Calculated properties

## YNi/3C-SiC(100)
r2SCAN with HSE06 band edges results
remark: this method failed its lab check
electron barrier: 0.35 eV
hole barrier: 1.87 eV

## TiSi(101)/Si(001) contact with Ge dopant atoms on interfacial Si sites, 2D concentration of 1.69×10¹⁴ atoms per cm²
DFT (r2SCAN) results
remark: an idealized interface; this method failed its lab check
segregation energy (from the interior of Si): -0.05 eV
segregation energy (from the interior of TiSi): -0.38 eV
partition energy (inside TiSi less inside Si): 0.34 eV
shift of the electron barrier (doped less clean): -0.01 eV

## P-4m2 CdZnTe2(100) [zincblende (110)] on C2/c LuNbO4(110)
r2SCAN+rVV10 results
work of separation: 0.46 J/m²
shortest distance across: 2.31 Å
interface dipole: 1.06 eV

## interface between AgHf and HfO2
r2SCAN with HSE06 band edges results
remark: a learned potential made the glass; doubtful
hole barrier: 4.289 eV

## arsenic impurity replacing silicon at the interface between β-phase Si3N4 and Si(111), 2D concentration of 1.95×10¹⁴ atoms per cm²
DFT (r2SCAN) results
remark: another sort of site lies lower; an idealized interface; this method failed its lab check
energy relative to the main interface site (in place of Si, in the interior of β-Si3N4): 5.93 eV
energy relative to the main interface site (in place of N, in the interior of β-Si3N4): 3.36 eV

## Ga in place of Ge or Si at the interface of Si0.5Ge0.5 on Ge(001), 1.55×10¹⁴ per cm²
DFT (r2SCAN) results
remark: the alloy is an ordered stand-in
segregation energy (from the interior of Ge): 0.03 eV
segregation energy (from the interior of Si0.5Ge0.5): -0.19 eV
partition energy (inside Si0.5Ge0.5 less inside Ge): 0.22 eV

## Be(0001)/BP(110)
r2SCAN+rVV10 results
remark: this method failed its lab check
work of separation: 1.91 J/m²
work of adhesion (at most twice the metal's surface energy): 1.91 J/m²
contact angle: 92 degrees

## P63/mmc Tl(10-10) on Pbcn Rh2O3(010)
r2SCAN+rVV10 results
remark: this method failed a lab check: work of separation
work of separation: 1.92 J/m²

## Fm-3m Na2S(111) on F-43m GaP(111)B
r2SCAN+rVV10 results
work of separation: 0.93 J/m²
shortest distance across: 2.21 Å
interface dipole: -1.93 eV

## Fm-3m YP(100) on P6_3/mmc NiSb(10-11)
r2SCAN+rVV10 results
work of separation: 1.80 J/m²
shortest distance across: 2.30 Å
contact potential: -0.43 eV

## In0.6Si0.4O1.46N0.16/4H-SiC insulator-semiconductor interface
DFT (r2SCAN) results
remark: a learned potential made the glass
insulator density: 4.945 g/cm³

## HfNi2Ga/Ga2AsSb(001)
DFT (r2SCAN) results
interface energy: 0.61 J/m²